DFT results

According to r²SCAN, FeMnO₆Ta [P4̄2₁m, tetragonal] has a maximum local magnetic moment of 3.82 μB, a saturation magnetic polarisation Js of 0.00 T and an energy gain of the FM state over the most stable alternative spin configuration of -96.7 meV per magnetic atom.
At the AFQMC on cohesion (against r2SCAN) level, zinc-blende aluminum phosphide shows a change in cohesive energy on going from DFT to auxiliary-field QMC of 0.09 eV/atom.
At the HSE level, Na₄O₆Rb₂ [P6̄m2, hexagonal] shows a computed direct band gap of 3.29 eV, a ρ of 3.21 g/cm^3 and an energy above the lowest-energy combination of other phases of 29 meV/atom.
According to r²SCAN, Cu₂LaO₄ [I4₁/a, tetragonal] has a maximum local magnetic moment of 0.56 μB.
According to PBEsol+DMFT on the frontier bands at 600 K, paramagnetic, double perovskite La₂MgO₆Ru (bands: pbesol, kelvin: 600) has an Eg from paramagnetic frontier-band DMFT of 1.9 eV, a long-lived local moment along one axis from paramagnetic DMFT on the frontier bands of 2 μB and an instantaneous local moment √⟨m_z²⟩ from DMFT for the frontier bands of 2 μB.
According to DD-r2SCANH with spin-orbit coupling, Ba₂O₆SrU [R3̄, rhombohedral] has a smallest vertical gap relative to the band gap Eg, both from DD-r2SCANH of 0.03 eV.
According to r²SCAN, Co₆Ge₆Yb [P6/mmm, hexagonal] has a cell volume per atom of 13.2 Å3/atom.
According to DD-r2SCANH with spin-orbit coupling, BaHgO₂ [C2/m, monoclinic] has a computed band gap of 5.18 eV.
According to GW (G0W0 from r2SCAN), Al₂CdS₃Se [Pc, monoclinic] (start: r²SCAN) has a computed band gap of 4.37 eV.
At the r²SCAN level, Fe₆HfSc₂ [Imma, orthorhombic] shows a total magnetic moment per atom of 1.15 μ_B/atom.
According to HSE, Cu4SiAs2P6 [C2/c] has a computed direct band gap of 1.80 eV, a ρ of 4.55 g/cm^3 and an energy above the lowest-energy combination of other phases of 26 meV/atom.
According to r2SCAN+rVV10, Cl₃Cs₄SbZn [P4/nmm, tetragonal] has a cell volume per atom of 38.8 Å3/atom.